ωB97X-D3(BJ) run on gaseous MgH(vinyl)⁺, doublet, cation of: hydrido(vinyl)magnesium finished: Hirshfeld charge q(Mg) = 0.79 e, Hirshfeld charge on the terminal H atom bonded to the central Mg = -0.17 e, sum of Hirshfeld atomic charges over the vinyl group = 0.38 e, Hirshfeld spin on Mg = 0.07, net Hirshfeld spin population at the lone H ligand of the central Mg = 0.02, spin population on the CH=CH2 group (Hirshfeld) = 0.91
r2SCAN+rVV10 run on a free-standing (011) film of 8 cation layers cut from polar orthorhombic (Pca21) HfO2, polar axis c, bare, faces named by its polarization as cut (remark: not checked against measurements; the film left that phase as it relaxed, and what it became depends on the search) finished: average net cation charge from Bader analysis in cation layer 7, counted from the face with positive bound charge = 2.63 e, average net cation charge from Bader analysis in cation layer 8, counted from the face with positive bound charge = 2.61 e
HSE06-D3(BJ)//r2SCAN+rVV10 with a CCSD(T) cluster correction run on Si(111), with one F on each top Si atom, etch step (*Si)3Si• + NF3(g) → (*Si)3SiF + NF2(g) (the dangling bond taking F from NF3), 1.15 nm² cell (remark: this method missed its lab check on barriers; semilocal DFT tends to lower or remove radicals' barriers) finished: reaction barrier with respect to the adsorbed reactant = 0.39 eV, ETS − E_separated reactants = 0.27 eV, reverse barrier from the adsorbed products = 3.60 eV, overall barrier including desorption (largest rise from any state to a later one) = 0.39 eV
HSE06 on r2SCAN geometries run on a-Ga-Zn-O (cation ratio Ga:Zn = 1:5), O atom (bonded to 1 Ga and 3 Zn; 2.90 Å from the defect) at an O vacancy holding one H (charge +1; as H on metal; the missing O was bonded to 4 Zn; nearest metals Zn at 1.7 Å, Zn at 2.1 Å, Zn at 2.7 Å, Zn at 2.7 Å and Ga at 3.2 Å) (remark: such values missed their lab check; a learned potential made the glass) finished: ¹⁷O quadrupole coupling constant (C_Q) = 2.47 MHz
DFT-r2SCAN run on N-vacancy center plus extra O in the near-interface region of the Si3N4/Si(001) structure, distance from interface 1 into the Si: 0.1 Å (remark: one site in one model; one charge is only metastable; the same calculation in HSE06 missed its lab check) finished: ε(0/-1) − E_VBM, Si = 0.94 eV
HSE06//r2SCAN+rVV10 run on initially bare anatase TiO2(101), after replacing 7.8 O per nm² by S, reaction O(surface) + 1/2 S2(g) → S(surface) + 1/2 O2(g), 1.16 nm² surface cell (remark: not checked against measurements) finished: mean reaction energy between zero coverage and this coverage = 2.21 eV
RPBE//r2SCAN+rVV10 run on α-cristobalite SiO2(101) with 4.9 single silanols per nm², reaction O-SiPh(OMe)2* + H2O → O-Si(OH)(OMe)2* + C6H6 (co-reactant's ligand exchange; following O-H* + SiPh(OMe)3 → O-SiPh(OMe)2* + MeOH; the grafted Si is bonded to one O of the surface), 1.63 nm² cell (remark: not checked against measurements) finished: adsorption energy before reaction (negative if bound) = -0.18 eV, reaction energy with both reactants and products at infinite separation = -1.06 eV, overall reaction energy at the best site found, separated reactants to separated products = -1.15 eV, reaction energy from separated reactants to adsorbed products, before desorption = -0.74 eV, desorption energy of the volatile product = -0.32 eV
DD-RSH-CAM run on zinc-blende ZnTe, germanium at the zinc position finished: ZPL position for electron capture by a center of charge +1 = 1.73 eV, relaxation energy for electron capture in charge state +1 = 0.36 eV, mean phonon energy ħω for electron capture at q = +1 = 17 meV, lower limit on the Huang–Rhys factor for electron capture by a center of charge +1 = 21.5, classical nonradiative multiphonon (NMP) barrier for electron capture in charge state +1 = 1.31 eV, emission peak energy for radiative electron capture in charge state +1 = 1.37 eV
r2SCAN with HSE06 band edges + a polaron self-interaction correction run on ScAl7N8 [Cm, no. 8], zinc at the aluminum position, ordered compound, not a random alloy, Wyckoff site 2a, 4 × N at d_avg = 1.91 Å (remark: such peaks were too low in GaN; this method missed its lab check on levels) finished: emission peak energy for radiative electron capture in charge state 0 = 3.47 eV
PBE0-D3(BJ) run on gaseous AlMeCl2(thf), thf: tetrahydrofuran finished: total dipole moment = 6.74 D, ε_HOMO = -7.84 eV, calculated energy difference between the LUMO and the HOMO = 7.29 eV, ZPE correction to the electronic energy = 417.1 kJ mol⁻¹, S°(298 K) = 459 J/(mol K), harmonic frequency of the strongest IR band = 696 cm-1
LAK with a full core hole on r2SCAN geometries run on a-In–Ga–Zn–O with cation ratio In:Ga:Zn = 2:2:1, O atom (of a hydroxyl; neighbours Ga at 1.92 Å (which has 5 O), Zn at 2.00 Å (4 O); H at 0.995 Å; 1.0 Å from the defect) at interstitial H (charge +1; as a hydroxyl; nearest metals Ga at 2.3 Å, Zn at 2.5 Å, Zn at 2.9 Å, In at 3.0 Å and In at 3.1 Å), broadened by 1 eV, energy scale aligned to the experimental peak of ZnO (remark: such values missed their lab check; a learned potential made the glass) finished: O K-edge absorption onset at a cross section of 0.25 Mb = 534.10 eV, center of gravity of the O K-edge absorption from 528 to 548 eV = 539.24 eV, energy of the 1st of 3 peaks in the oxygen K-edge X-ray absorption spectrum = 535.7 eV, photon energy of O K-edge absorption peak 2 of 3 = 539.0 eV, hν at O K-edge XAS peak 3 of 3 = 543.5 eV
r2SCAN+rVV10 run on Nb(110) with 3.3×10¹⁴ Br/cm² on its terrace, etch step *NbBr4 + *Br → NbBr5(g) (the Nb is an adatom, and takes Br from the terrace), 1.23 nm² surface cell finished: ΔZPE of reaction with the products at infinite separation = -0.03 eV
r2SCAN+rVV10 run on a free-standing (11-20) film of 3 cation layers cut from wurtzite (P63mc) AlN, bare (remark: not checked against measurements) finished: effective coordination number (ECN) in cation layer 1 from the surface, top and bottom averaged = 3.0, effective coordination number (ECN) in cation layer 2 from the surface, top and bottom averaged = 4.0
DFT-r2SCAN run on amorphous In-Ga-Zn oxide (In:Ga:Zn = 2:1:1), In atom (with a share of the trapped electrons; neighbours O at 2.09, 2.31, 2.34, 2.48 and 2.59 Å; nearest metal In at 3.18 Å; 1.75 Å from the defect) at an O vacancy (charge 0; the missing O was bonded to 2 In and 1 Ga; nearest metals In at 1.6 Å, In at 1.8 Å, In at 2.7 Å, Ga at 2.8 Å and Ga at 3.4 Å) (remark: not checked against measurements; a learned potential made the glass; with the core hole its sign may differ) finished: initial-state In 1s core-level binding energy shift relative to the In average in the defect-free film = 0.58 eV, initial-state ΔBE(In 1s) vs. the same atom without the defect = 0.09 eV
vdW-DF2 run on TiCl4 adsorbed on bare W(110), coverage 0.88 per nm², intact (remark: the same calculation in r2SCAN+rVV10 missed its lab check; at best metastable, as a reacted form is lower in r2SCAN+rVV10) finished: ΔE_ads (negative means binding) = -2.13 eV
RPBE-D3//r2SCAN+rVV10 run on HCl adsorbed on the clean m-ZrO2(-111) surface, coverage 0.75 per nm², reacted: split into Cl (on Zr) and H (on O), 1 Cl-H bond opened (remark: not checked against measurements) finished: reaction energy for chemisorption from the gas, with reaction at the surface (negative = exothermic) = -1.69 eV
DFT-HSE06 run on alpha-Al2O3 [R-3c], Mg on Al's site, charge 0, spin 1/2, about C1 symmetry, nucleus: O with 3 Al at 1.87 to 2.05 Å and 1 Mg at 2.34 Å, with the most spin finished: l = 1 component of the spin population in the atom's PAW sphere = 0.576 electrons
DFT (LDA) run on Lu-doped layered hexagonal GaN (16.7% of cation sites, layers held flat), lattice-matched in plane to wurtzite (0001), biaxially strained by 0%, one SQS supercell (Ga40Lu8N48) (remark: not checked against measurements) finished: energy relative to the wurtzite film = 452.6 meV per formula unit
HSE06 on r2SCAN geometries run on amorphous-phase InGaZnO4, O atom (bonded to 2 In and 2 Zn; to 2 In and 1 Zn without the defect; 3.14 Å from the defect) at an O vacancy holding one H (charge +1; as H on metal; the missing O was bonded to 1 In, 1 Ga and 1 Zn; nearest metals In at 1.9 Å, Ga at 2.3 Å, Zn at 2.4 Å, In at 2.8 Å and In at 3.4 Å) (remark: such values missed their lab check; a learned potential made the glass) finished: ¹⁷O quadrupole coupling constant (C_Q) = 2.23 MHz
ωB97M(2)//PBE0-D3(BJ) run on gas-phase reaction InMe2(StBu) → InMe2(SH) + Me2C=CH2 (remark: not checked against measurements) finished: reaction enthalpy change, ΔH_rxn (298 K) = 69.2 kJ mol⁻¹
r2SCAN + T-matrix and Boltzmann transport run on beta-Ga2O3 [C2/m], Sc on Ga's site, octahedral Ga site, neutral, 1e20 defects/cm³ (remark: this method missed its lab check; the longest shear waves are probably too slow) finished: defect contribution to the mean phonon scattering rate at 1 THz = 0.051 ns⁻¹
DFT-r2SCAN run on zinc-blende SiGe, nitrogen at the silicon position, an ordered alloy, charge 0, Td symmetry, atom: the defect's N, with 4 Ge as neighbours (remark: the cell may be too small; may depend on the cell's size and k-points) finished: on-site force constant along the stiffest axis (all other atoms fixed) = 6.53 eV/Å², self-force constant along the middle principal axis with the rest of the lattice frozen = 6.53 eV/Å², smallest eigenvalue of the on-site force-constant matrix with all other atoms held fixed = 6.52 eV/Å²
r2SCAN+rVV10 run on zinc blende AlN co-doped with 25% Mg and 25% Zr on the cation sites, zero pressure, one Al24Mg12Zr12N48 SQS finished: mean qB(Al) = 2.48 e, mean qB(Zr) = 2.25 e, mean qB(Mg) = 1.69 e, mean qB(N) = -2.22 e
RPBE ΔSCF on r2SCAN+rVV10 geometries run on gaseous bis(acetylacetonato)platinum (Pt(acac)2), C atom (bonded to H and 2 C; one of 2 alike), in the isolated-molecule limit (remark: its lab check passed, but lacked some of these elements) finished: C 1s core-electron binding energy (CEBE) relative to vacuum after calibration to a single measured line = 289.44 eV, C 1s chemical shift referenced to the carbon atom bonded to 4 H in the free CH4 molecule = -1.40 eV